Simulation summary

| Compound | Case | Functional | Remark | log10 of the surface reaction rate constant relative to the adsorbed state, k in s⁻¹, T = 250 °C |
|---|---|---|---|---|
| bare W(110) surface | reaction [C11H26NSi]* + HfCp(NMe2)3 → NMe2* + [C11H26NSi]Hf(C5H5)(NMe2)2* (HfCp(NMe2)3 = (cyclopentadienyl)tris(dimethylamido)hafnium) at a full inhibitor layer of (dimethylamino)dimethyl(octyl)silane (bound by SiMe2(nOct)(NMe2) → SiC11H26N* + CH3*; 1.3 per nm²), A = 1.48 nm², P = 10 Pa | transition-state theory on rev-vdW-DF2//r²SCAN+rVV10 | not checked against measurements; from a constrained structure, not a true saddle; with estimated vibrations | -34.2 |
| amorphous HfO2 with 6.7 OH/nm² | reaction O-H* + Hf(NMe2)4 → O-Hf(NMe2)3* + HNMe2 (Hf(NMe2)4 = tetrakis(dimethylamido)hafnium) at a full inhibitor layer of benzotriazole (bound by benzotriazole + OH* → C6H4N3* + H2O; 4.2 per nm²), less one molecule per cell,, A = 1.19 nm², P = 10 Pa | transition-state theory on rev-vdW-DF2//r²SCAN+rVV10 | not checked against measurements; a lower path may exist; a surface atom is drawn up, over an unknown barrier; an unconfirmed saddle; one patch of a glass that a learned potential made; with estimated vibrations | -12.3 |